Calculated properties

Formula; Case; Functional; Remark; Result
hydroxylated cubic bixbyite Y2O3(111) with 3.1 bridging OH groups per nm²; reaction O-H* + ZnEt2 → O-ZnEt* + C2H6 (first ligand exchange), 1.94 nm² cell; HSE06-D3(BJ)//r²SCAN+rVV10; r2SCAN+rVV10 missed its lab check on barriers; "forward reaction barrier from the adsorbed state 1.20 eV; TS energy vs. separated reactants -0.38 eV; ΔE‡_rev (adsorbed products) 1.11 eV; overall energy barrier including desorption (largest rise from any state to a later one) 1.20 eV"
bare GaAs(110); "reaction GaCl3(g) → GaCl2* + Cl* (dissociative adsorption; GaCl2 goes to the Ga atom and Cl to the As atom) at two top atoms that face each other across a trough (bare Ga and bare As), 1.35 nm² cell"; HSE06-D3(BJ)//r²SCAN+rVV10; "r2SCAN+rVV10 missed its lab check on barriers; a higher saddle may lie on the way"; "forward reaction barrier from the adsorbed state 2.62 eV; TS energy vs. separated reactants 0.13 eV; reverse barrier 0.95 eV"
hydroxylated α-cristobalite SiO2(101) (single silanols, 4.9 OH/nm²); "reaction O-SiH2(SiH3)* + H2O → O-SiH2(OH)* + SiH4 (co-reactant's ligand exchange; following O-H* + Si3H8 → O-SiH2(SiH3)* + SiH4; the grafted Si is bonded to one O of the surface), 1.63 nm² cell"; rev-vdW-DF2//r²SCAN+rVV10; r2SCAN+rVV10 missed its lab check on barriers; "barrier height ΔE‡ referenced to the adsorbed reactant state 1.48 eV; energy of the transition state with respect to the infinitely separated reactants 0.81 eV; ΔE‡_rev (adsorbed products → TS) 2.37 eV"
amorphous ZrF4 model; ligand transfer F* + Hhfac → hfac* + HF, which hands hfac to a top Zr atom (originally bonded to 6 F), 1.39 nm² cell; HSE06-D3(BJ)//r²SCAN+rVV10; "r2SCAN+rVV10 missed its lab check on barriers; one site of one small amorphous model; the saddle may be that of another motion"; "intrinsic barrier from the adsorbed state 0.67 eV; E_TS relative to the separated reactants -0.33 eV; barrier for the reverse step, starting from the adsorbed products 0.11 eV"
bare 4H-SiC(11-20) surface; etch step CHF3(g) → CF2 (on 1 C and 1 Si) + F (on 1 Si) + H (on 1 C) (CHF3 breaking its C-F bond), 1.07 nm² cell; r²SCAN+rVV10; "not checked against measurements; other bonds change too"; "intrinsic barrier from the adsorbed state 0.18 eV; E_TS relative to the separated reactants -0.28 eV; reverse barrier 2.94 eV; highest overall barrier between any state and a later state on the energy profile 0.18 eV"
GaN(10-10) terminated by Ga–NH2 and N–H groups (one per surface Ga and N, respectively); "reaction N-Ga(NMe2)2* + NH3 → N-Ga(NH2)(NMe2)* + HNMe2 (co-reactant's ligand exchange; following N-H* + Ga(NMe2)3 → N-Ga(NMe2)2* + HNMe2; the grafted Ga is bonded to one NH and one NH2 of the surface), 0.99 nm² cell"; HSE06-D3(BJ)//r²SCAN+rVV10; "r2SCAN+rVV10 missed its lab check on barriers; a higher saddle may lie on the way"; "barrier height ΔE‡ referenced to the adsorbed reactant state 0.82 eV; energy of the transition state with respect to the infinitely separated reactants 0.17 eV; ΔE‡_rev (adsorbed products → TS) 0.32 eV"
anatase TiO2(001) surface hydroxylated with 4.7 singly coordinated (terminal) OH per nm²; reaction OH* + N2H4 → NHNH2* + H2O (surface group's replacement), 1.28 nm² cell; RPBE//r²SCAN+rVV10; "not checked against measurements; a barrierless path may exist"; "forward reaction barrier from the adsorbed state 0.73 eV; TS energy vs. separated reactants 0.96 eV; ΔE‡_rev (adsorbed products) 0.01 eV; overall energy barrier including desorption (largest rise from any state to a later one) 0.96 eV"
Ge(111) with a monolayer of H (one on each outermost Ge atom); etch step (*Ge)SiH2(OH) + HF(g) + H2O(g) → *GeH + H2O(g) + SiH2F(OH)(g) (HF breaking the last Si-Ge back bond, with H2O as the proton's relay), 1.25 nm² cell; RPBE//r²SCAN+rVV10; r2SCAN+rVV10 missed its lab check on barriers; "ΔE‡ relative to the adsorbed reactants 1.14 eV; E_TS (relative to separated reactants) 0.65 eV; ΔE‡_rev (adsorbed products → TS) 1.73 eV"
AlN(10-10) passivated with OH on Al and H on N, one on each top-layer atom; "reaction O-H* + Si2Cl6 → O-Si(SiCl3)Cl2* + HCl (first ligand exchange; SiCl3 = trichlorosilyl), 0.93 nm² cell"; RPBE//r²SCAN+rVV10; "r2SCAN+rVV10 missed its lab check on barriers; a barrierless path may exist; a lower path may exist"; "forward barrier, highest climb from a minimum to a saddle point 0.40 eV; TS energy vs. separated reactants 1.17 eV; backward barrier, largest climb from a minimum to a saddle 0.61 eV; overall energy barrier including desorption (largest rise from any state to a later one) 1.17 eV"
hydroxyl-covered α-Al2O3(0001) surface bearing 15.3 bridging OH groups nm⁻²; "reaction O-H* + Fe(iPr-amd)2 → O-Fe(iPr-amd)* + HiPr-amd (first ligand exchange; iPr-amd = N,N'-diisopropylacetamidinato), 1.37 nm² cell"; rev-vdW-DF2//r²SCAN+rVV10; "r2SCAN+rVV10 missed its lab check on barriers; crowded by its periodic images"; "forward reaction barrier from the adsorbed state 0.28 eV; TS energy vs. separated reactants -0.58 eV; ΔE‡_rev (adsorbed products) 0.39 eV"
Si0.5Ge0.5(100)-(2×1), with one F on each dimer atom; "etch step F2(g) → F (on a further Ge) + F (on the site's neighbour Si and a further Ge), with the surface's Si-Ge parted (the first reaction of F2 near the Si-Si back bond of (*Si)2SiF2; once the site has reacted with 1 F2), near the site: one Si that starts bonded to Si at 2.33, Ge at 2.39, Ge at 2.39 and Ge at 2.40 Å, 1.22 nm² cell"; RPBE//r²SCAN+rVV10; "r2SCAN+rVV10 missed its lab check on barriers; another bond may react more easily; one random arrangement of the alloy"; "ΔE‡ relative to the adsorbed reactants 0.13 eV; E_TS (relative to separated reactants) 0.35 eV; reverse barrier 4.40 eV; overall barrier height (largest energy of any state relative to any preceding state) 0.35 eV"
hydrogen-free silicon oxycarbide glass with 9 atomic percent carbon (simulated as Si42C10O64); reaction Si-O + H2S → Si-SH + H-O of one molecule with one Si-O bond, at the bond with the lowest transition state found; rev-vdW-DF2 on r²SCAN+rVV10 geometries; "barely checked against measurements; the glass is a bond-switching model; probably about 0.2 eV too low, to judge by coupled cluster on molecules"; energy barrier relative to the most stable pre-reaction complex at the bond 0.92 eV